HSE06 gives a complex of a Mg-on-Hf substitution and a Ta-on-Hf substitution (MgHf–TaHf) in baddeleyite-type hafnium oxide (defect charge 0, electron spin 1/2, point symmetry ~C1) (remark: this charge is never the stable one) a summed spin population Σρ(Hf) of -0.03 electrons, a summed spin population Σρ(Mg) of 0.00 electrons, a summed spin population Σρ(O) of 1.03 electrons and a summed spin population Σρ(Ta) of 0.00 electrons.